MnAu6 (space group P4/mmm)
functional: DFT (r2SCAN)
plasma energy ħω_p: 4.86 eV
RMS Fermi velocity: 7.38 ×10⁵ m/s
ρλ: 16.9 ×10⁻¹⁶ Ω m²
smallest intraband plasma frequency: 4.63 eV
largest principal value of ω_p: 5.30 eV
resistivity–mean free path product along the best axis: 14.6 ×10⁻¹⁶ Ω m²